First-principles data

Na3VO4 (space group Pmn21) / r2SCAN meta-GGA / calculated E_gap: 4.5 eV
Nd3TaO7 (space group Cmcm) / DD-r2SCANH (remark: 4f levels left out) / calculated E_gap: 5.8 eV